MnVTe3 (#163), (0001) facet by r2SCAN meta-GGA -> electron work function 4.5 eV